DFT results

Compound, Space group, System, Method, Result
ZrPtGe2, Pmn21, "(100) surface, 8.2 Å film", vdW-DF-cx, D(E) averaged from about 0.2 eV below to about 0.2 eV above E_F 0.535 states/eV per atom
AlOCl, Pmmn, "sheet, 2 layers", HSE06@PBE, electron affinity (EA) 1.40 eV
CaCuP, P63/mmc, "(11-20) face, 4.0 Å slab", r2SCAN, surface energy γ 1.16 J/m^2
CaO6PbZr2, I-42m, -, AM05, calculated bandgap energy 3.32 eV